LuMo(PO4)3 [R-3], ion: Ag, by: interstitial, directions: 1
functional: r²SCAN (on a learned potential's structures, which DFT didn't relax again where its forces were small, with any size correction from that potential's own relaxations)
remark: here with no correction for the supercell's size
migration barrier for interstitial Ag along the easiest path: 0.85 eV